DFT results

rev-vdW-DF2 predicts that the Al3Ti(110) slab with one F atom substituted at the Ti site 4.0 Å below its Al-terminated surface (optimized geometry has F off its nominal site) has a height h of F above the top atoms of the bare surface of -3.40 Å, a distance of F from the ideal lattice position of 1.36 Å, a closest fluorine–aluminum contact distance of 1.93 Å, a Bader net atomic charge Q(F) of -1.04 e and a Δr_max (host atoms) of 0.25 Å.